tetragonal Ta2NiPt9 (P4/mmm, No. 123); DFT (r2SCAN) (remark: metallic, and in good metals electrons carry most of the heat); Pugh ratio (K/G): 2.49; longitudinal sound velocity: 4.48 km s⁻¹; transverse sound velocity: 2.29 km s⁻¹; Debye sound velocity v_D: 2.56 km s⁻¹; T_Debye: 308 K; κ_L,min: 0.82 W/mK